Calculated properties

amorphous HfO2 film surface with an areal OH density of 6.7/nm², GeH4 adsorbed, 1.19 nm² cell by transition-state theory on r2SCAN+rVV10 (remark: not checked against measurements; one patch of a glass that a learned potential made) → Arrhenius activation energy of molecular desorption at 250 °C 0.30 eV, log10 A (s⁻¹), molecular desorption, 250 °C 14.0, log10 of the molecular desorption rate constant in s⁻¹ at 150 °C 10.4, log10 of the molecular desorption rate constant in s⁻¹ at 250 °C 11.1, log10 of the molecular desorption rate constant in s⁻¹ at 350 °C 11.5, log10 of the molecular desorption rate constant in s⁻¹ at 450 °C 11.8
amorphous mixed oxide of indium, gallium and zinc in the atomic proportions 2:1:2, H atom (neighbours Zn at 1.68 Å (which has 4 O), Ga at 1.99 Å (4 O); nearest O at 2.15 and 2.41 Å) with the most spin in its sphere at interstitial H (charge 0; as H on metal; nearest metals Zn at 1.7 Å, Ga at 2.0 Å, In at 2.9 Å, In at 3.0 Å and Ga at 3.2 Å) by HSE06 on r2SCAN geometries (remark: a learned potential made the glass; the structure isn't a minimum in HSE06; this form is never the stable one in HSE06) → atomic s spin population ρs in the PAW sphere 0.227 electrons
cobalt monosilicide (P2_13), F_{i} migration, at the highest saddle for diffusion in three dimensions, F next to 2 Si and 2 Co by r²SCAN → shortest F-Si interatomic distance 1.76 Å, shortest F-Co interatomic distance 1.99 Å, F offset from the nearest ideal Si position 1.37 Å, F hop length 2.29 Å
BCl3 adsorbed on a-Si2N2O (1.7 NH2 nm⁻², 3.4 OH nm⁻², 3.4 NH nm⁻²), coverage 0.85 per nm², intact by rev-vdW-DF2//r2SCAN+rVV10 (remark: not checked against measurements; one small patch, and a learned potential made the glass; the surface is metastable, as it has a lower form; a bond of the surface opens) → adsorption energy, defined as E(adsorbate/surface) − E(surface) − E(free adsorbate) -1.39 eV
α-cristobalite SiO2(101) surface with 4.9 single silanol groups per nm², band of the O-H stretch of hydrogen-bonded OH bonded to Hf and Si (one mode per cell) at the reacting site before the step O-HfCl3* + NH3 → O-HfCl2(NH2)* + HCl (earlier: HfCl4 binds at O-H and loses Cl as HCl), 1.6 nm² cell by rev-vdW-DF2 → mean internuclear distance r of the bonds taking part in the stretch 0.990 Å
the aqueous equilibrium [WO2F2(OH)(H2O)]⁻ + HF ⇌ [WO2F3(H2O)]⁻ + H2O by ωB97M-V/SMD//B3LYP-D4 with 12 explicit outer waters (remark: not checked against measurements, and ωB97M-V/SMD's mean absolute error on binding constants is 1.8 log units) → decimal logarithm of the equilibrium constant K at 25 °C 2.0, ΔG°_rxn(25 °C) -11.4 kJ/mol
molybdenum (Im-3m), free-standing (110) nanofilm (thickness 2.23 nm), 10 atomic layers by RPBE on rescaled r2SCAN geometries (remark: not checked against measurements) → excess energy with respect to bulk at 0 K 0.236 eV atom⁻¹, surface excess energy based on nominal area at 0 K 2.66 J/m²
W-terminated WC-type WC(0001) / bcc W(110) junction, listed from the bottom up, matched at 14:15 surface cells, strained by up to 1.4%, close-packed rows parallel by PBEsol + Landauer transport (remark: the same calculation in r2SCAN missed its lab check on sharp joins of pure metals; an idealized interface) → area-normalized resistance 5.24 fΩ m², ⟨R⟩ for electrons incident from the bottom WC 46.1 %, ⟨R⟩ for electrons impinging from the top W lead 86.0 %, area-normalized Landauer conductance 0.1259 ×10¹⁵ S/m²
V_O filled by one H in low-density amorphous InGaZnO4 (mass density 5.53 g/cm³), charge 0, with H bonded to Ga at 1.62 Å, In at 2.10 Å, and 2.60 Å from the nearest O by r²SCAN (remark: a learned potential made the glass) → Bader charge of H -0.44 e
ordered PbZr0.5Ti0.5O3 (R3m), Ni_{i}, in the growth that favours it most, with chemical potentials relative to the elements of 0 eV for Ni by r2SCAN with HSE06 band edges (remark: a lower state may be missing; not checked against measurements) → defect formation energy ΔHD,q (q = +4, EF = EV) -4.75 eV, defect formation energy ΔHD,q (q = +3, EF = EV) -4.09 eV, defect formation energy ΔHD,q (q = +2, EF = EV) -2.96 eV, defect formation energy ΔHD,q (q = +1, EF = EV) -0.81 eV, defect formation energy ΔHD,q (q = 0, EF = EV) 2.37 eV, defect formation energy with EF halfway between the VBM and CBM 0.92 eV
reaction Ti(CH3)2Cp2(g) + 3 [Al(CH3)2Cl]2(g) + 13/2 H2(g) → Al3Ti(s) + 3 Al(CH3)Cl2(g) + 2 CpH(g) + 11 CH4(g) by ωB97M-V with measured sublimation enthalpies and rev-vdW-DF2's formation energy of the solid (remark: this method missed its lab check) → change in enthalpy on reaction, ΔH, at 298 K -1.84 eV
p(2×2) asymmetric-dimer reconstruction of clean Si(100), surface Si atom (bonded to 3 Si, and to C of the adsorbate; 0.5 Å below the adsorbate-free surface's top heavy atom) beside intact adsorbed Cr(CO)6, coverage 0.85 per nm² by HSE06 ΔSCF on r2SCAN+rVV10 geometries (remark: its lab check passed, but had no case like this) → Si 2p3/2 core ionization energy (relative to the vacuum level of the surface with no adsorbate, calibrated using one experimental peak) 104.39 eV, silicon 2p3/2 core-electron binding energy shift (ΔCEBE) from the same level in the substrate 0.09 eV
aqueous oxidation of the Si-H bond of SiH-H on an edge of a ten-atom cage cut from silicon and capped with H, as on a (100) face (a cluster model of silicon) by H2O2, 3 further explicit waters, etchant at 1 mol/L, an alternative to the lowest path found, one-step oxidation by ωB97M-V/SMD//B3LYP-D4 (remark: this method missed its lab check; probably too high, as this functional overestimates saddles with a long O-O bond) → ΔG‡ at 25 °C (maximum rise in G from the reactants or any prior minimum) 177.5 kJ/mol
tungsten (Im-3m), off-center F_W by RPBE (remark: not checked against measurements) → formation energy relative to the most stable F site 0.00 eV
isolated slab with 8 metal-atom layers built from bulk P42/nmc ZrO2 in the (112) orientation, indexed on a 3.6 × 3.6 × 5.2 Å cell, with 1 × (O replaced by 2 F) on each face per 37 Å² cell by HSE06 on r2SCAN+rVV10 geometries (remark: not checked against measurements) → bulk energy difference ΔE, parent phase minus monoclinic (P21/c) phase 95.3 meV per cation
3C-silicon carbide (F-43m), W_{Si} by HSE06 → maximum stable charge state, q_max 2 e, q_min (lowest stable charge state) 0.00 e
zinc-blende Ge0.5Si0.5 (F-43m), Cu_{Ge} by HSE06 (remark: a further charge may be stable; this method missed its lab check) → maximum stable charge state, q_max 0.00 e, q_min (lowest stable charge state) -2 e
indium zinc oxide (amorphous, 1 In per 3 Zn), O atom (bonded to 3 In; to 4 In without the defect; 2.78 Å from the defect) at an O vacancy holding one H (charge +1; as H on metal; the missing O was bonded to 2 In and 2 Zn; nearest metals Zn at 1.8 Å, Zn at 2.3 Å, In at 2.5 Å, In at 2.6 Å and Zn at 2.8 Å) by r²SCAN (remark: such values missed their lab check; a learned potential made the glass) → nuclear quadrupole coupling constant C_Q of ¹⁷O 4.19 MHz, EFG asymmetry parameter η 0.89
gaseous CH2C≡CH⁻, singlet, anion of: propargyl radical by ωB97X-D3(BJ) → stockholder (Hirshfeld) charge on the CH2 group -0.34 e, Hirshfeld net atomic charge of the C with no bonded H neighbors -0.19 e, stockholder (Hirshfeld) charge on the CH group -0.47 e
parallel-plate capacitor of wurtzite-type Al0.67Sc0.33N(0001) with both Al(111) plates grounded, 6 cation planes thick, ordered alloy with zigzag chains of the rarer cation, fcc Al strained to fit the film, abrupt single-domain model by PBEsol with a finer k-mesh on r2SCAN+rVV10 geometries (remark: the same calculation in r2SCAN+rVV10 missed its lab check; the film is so thin that its interfaces distort its middle; an electrode reconstructed; includes any change in the interface's bonding) → change in electron Schottky barrier height on polarization reversal (P away from minus toward the electrode) -0.18 eV
N(CH3)3/Ir(111), 1.03 nm² cell by rev-vdW-DF2 → work function Φ at 1.0 nm⁻² 4.41 eV, adsorbate Bader charge, averaged over the adlayer, at 1.0 adsorbates/nm² 0.20 e, work function Φ at 1.9 nm⁻² 3.59 eV, adsorbate Bader charge, averaged over the adlayer, at 1.9 adsorbates/nm² 0.14 e, work function Φ at 2.9 nm⁻² 3.13 eV, adsorbate Bader charge, averaged over the adlayer, at 2.9 adsorbates/nm² 0.10 e
ruthenium (P6_3/mmc), vacancy-mediated jump of one Ga solute atom into an adjacent vacant Ru site, 2.7 Å jump with fractional vector 1, 1, 0 by RPBE (remark: not checked against measurements) → migration barrier 0.64 eV
isolated neutral Ga–Tc diatomic system, lowest electronic state found, classical scattering by the repulsive part of the potential, by centre-of-mass energy by scalar-relativistic PBE0 (remark: not checked against measurements) → σm at 100 eV 4.24 Å², σm at 300 eV 2.64 Å², σm at 1000 eV 1.44 Å², σm at 3000 eV 0.784 Å²
Ba/Nb co-doped tetragonal HfO2 (P42/nmc) with 3.12% Ba and 6.25% Nb on the cation sites, stress-free, one quasi-random Hf29Nb2BaO64 cell by HSE06 (remark: the same calculation in r2SCAN+rVV10 missed its lab check; the tetragonal cell is distorted, and is tetragonal only on average) → ⟨ε^S⟩, static relative permittivity 30.4, lowest principal clamped static permittivity ε^S 22.1, middle eigenvalue of the static dielectric tensor at fixed strain 31.9, maximum principal value of the clamped static dielectric tensor (constant strain) 37.4
atomic O on the Ni-terminated δ-Ni2Si(100) surface, axes b < a < c, the most weakly bound atom of an adsorbed layer of 9.6 O atoms/nm² (5 per cell), with the others left on the surface, most stable site by rev-vdW-DF2 (remark: metastable, as a structure with another adatom moved lies lower) → Δz of O from the topmost clean-surface atoms (positive outward) 0.71 Å, minimum O–Si interatomic distance 1.61 Å, minimum O–Ni interatomic distance 1.86 Å, d(O–O) to the nearest other atom of the adlayer 2.62 Å, Bader charge on O -1.23 e
SiI3CH2CHCH2(a) → CH2CHCH2(a) + SiI3(a) at the Si-terminated CoSi2(111) surface by r2SCAN+rVV10//rev-vdW-DF2 (remark: the same calculation in rev-vdW-DF2 missed its lab check) → intrinsic activation energy of the surface step, from the adsorbed reactant 1.47 eV, TS energy vs. gas-phase reactant 0.23 eV
amorphous mixed oxide of indium, gallium and zinc in the atomic proportions 1:1:2, O atom (bonded to 1 In and 3 Zn; 2.96 Å from the defect) at interstitial H (charge -1; as H on metal; nearest metals Zn at 1.7 Å, Zn at 1.8 Å, Ga at 2.2 Å, Zn at 2.9 Å and Zn at 3.1 Å) by r²SCAN (remark: not checked against measurements; a learned potential made the glass; usually not the lowest form at this charge; includes a lasting rearrangement of the glass; without the cell's charged background, about 0.2 eV higher per unit of positive charge; with the core hole its sign may differ) → initial-state ΔBE(O 1s) vs. the O mean in the defect-free film -0.01 eV, initial-state contribution to the O 1s binding energy shift, referenced to the same atom with no defect present -0.13 eV
gas-phase reaction Si(CH3)3(N(CH3)2) + cyclo[OSiH2OSiH2OSiH2] → Si(CH3)3(OSiH2OSiH2OSiH2N(CH3)2), second reactant: a molecular model of a siloxane ring of three Si; surface modeled: silica by PBE0-D3(BJ)//ωB97X-D3(BJ) (remark: not checked against measurements) → activation enthalpy ΔH‡ at 298 K for the singlet pathway from isolated reactants 88.9 kJ/mol
clean p(2×2)-reconstructed Si(100) surface with asymmetric dimers compared with amorphous SiO2 bearing 4.1 OH groups per nm², initial uptake of PCl3 with no inhibitor, precursor at 10 Pa by transition-state theory on optB88-vdW//r2SCAN+rVV10 (no better than guessing on published processes) (remark: r2SCAN+rVV10 missed its lab check on sticking probabilities; first steps on ideal surfaces, not a film's selectivity; one patch of a glass that a learned potential made; the slab has a lower form; this approach missed its lab check on selectivity; uptake on bare Si may be too high) → Δlog₁₀(uptake rate) at 400 °C (bare Si minus SiO2) 8.8, Δlog₁₀(uptake rate) at 500 °C (bare Si minus SiO2) 8.1, Δlog₁₀(uptake rate) at 600 °C (bare Si minus SiO2) 7.5
fluorine-on-oxygen substitutional defect in amorphous indium-gallium-zinc oxide (In:Ga:Zn molar ratio of 1:3:6), charge -1, as a fluoride ion, with two electrons trapped near it, with F bonded to Ga at 2.01 Å, Zn at 2.13 Å, Zn at 2.25 Å by r²SCAN (remark: a learned potential made the glass; in a larger cell the conduction band may take its electrons) → highest local vibrational mode frequency of the defect (harmonic, frozen host) 302 cm^-1, Bader effective charge of that F -0.81 e
β-gallium(III) oxide, Ni_{Ga}, charge -1, spin 1, on the Ga site with 6 O at a mean 2.00 Å, about Cs symmetry, nucleus: Ga with 6 O at 1.95 to 2.09 Å, 3.06 Å from the atom with the most spin, mean of 2 alike by HSE06 → CQ(⁶⁹Ga) 12.4 MHz, EFG asymmetry parameter η 0.16, integrated spin magnetization in the atom's Voronoi volume -0.001 electrons, s contribution to the site's PAW-sphere spin magnetisation -0.001 electrons
iron (Im-3m), substitutional Cr on the Fe site at the 1/2⟨111⟩ edge dislocation, Burgers vector 1/2⟨111⟩, line along ⟨112⟩, glide plane (110), one defect per 7.0 Å of line by RPBE → dNN(Cr) at the dislocation core 2.47 Å, Löwdin charge on Cr at the dislocation core 0.29 e, lowest-energy site to core center distance 1.6 Å, percentage excess in Voronoi volume at its preferred site in the pristine core 16.6 %